DFT results

interstitial H in amorphous In-Ga-Zn oxide (In:Ga:Zn = 1:2:1) / r2SCAN + transition-state theory (remark: a learned potential made the glass; the activation energy is too high, to judge by measurements) / sample-to-sample σ of the diffusion activation energy E$_{a}$(D), charge +1, temperature range 100–400 °C 0.20 eV
amorphous indium gallium zinc oxide (In:Ga:Zn = 5:1:6 in atomic ratio) with interstitial hydrogen / HSE06 + transition-state theory with r2SCAN prefactors (remark: a learned potential made the glass; the activation energy is too high, to judge by measurements) / sample-to-sample σ of the diffusion activation energy E$_{a}$(D), charge +1, temperature range 100–400 °C 0.14 eV